Computed values

Task: estimate the vdW-DF-cx result for arsenic substituting for silicon (next to 5 Ni, 2 Pd and 2 Pt) in Ni5Pd2PtSi4 in Pm (substitution level 1/8) (remark: doubtful: it includes the strain energy of another functional's geometry).
Answer: substitution energy E_sub 1.27 eV

Task: estimate the SCAN+rVV10 result for tellurium substituting for phosphorus (9-fold site) in IrPTi in P31m (substitution level 1/9).
Answer: substitution energy E_sub 2.81 eV